Calculated properties

formula & case & method & remark & ²⁷Al isotropic hyperfine coupling constant [MHz] & b(²⁷Al) = (A$_∥$ − A$_{iso}$)/2 [MHz] \\
\hline
wurtzite aluminum nitride & Ta substitutional on Al, charge -1, spin 3/2, about Cs symmetry, nucleus: Al with 4 N at 1.86 to 1.95 Å, 2.93 Å from the atom with the most spin, mean of 2 alike & r2SCAN on HSE06 geometries & sensitive to the k-mesh; the isotropic part lacks core polarization & 2.85 & 2.56 \\